DFT results

intermetallic TaNbV [Imma, #74] / PET-OMAD-S (machine-learned potential) / atomic volume 16.3 Å³ per atom
Mg3Sc4Rh [P4/mmm] / SevenNet-l3i5 (machine-learned potential) / polycrystalline shear modulus in the Voigt-Reuss-Hill approximation 11.59 GPa / Hill-averaged Young's modulus 32.27 GPa / elastic stiffness constant C11 74.72 GPa / elastic stiffness constant C12 44.59 GPa / elastic stiffness constant C13 45.93 GPa / elastic stiffness constant C33 47.31 GPa
yttrium lutetium nickel antimonide YLuNi2Sb2 [P-4m2, #115], superlattice with 1/1 periodicity / r²SCAN / atomic volume 20.6 Å³ per atom
CoIn [Pm-3m] / PBEsol / formation energy from the elements 0.12 eV per atom
rubidium lanthanum yttrium oxide Rb2LaYO4 [P2/m, #10] / HSE06 / maximum zone-centre vibrational frequency of the computational cell 487.3 1/cm
beryllium mercury sulfide Be3HgS4 [P-43m, #215] / PBEsol / effective mass of electrons 0.21 mₑ
SnGeSSe [R3m, #160], biaxially strained by +4.5% in the (0001) plane / r²SCAN / calculated band gap 0.42 eV
intermetallic ScCuAl2 [C2/m, #12] / r2SCAN+SOC / D(E) averaged from about 0.4 eV below to about 0.4 eV above E_F 0.481 states/eV per atom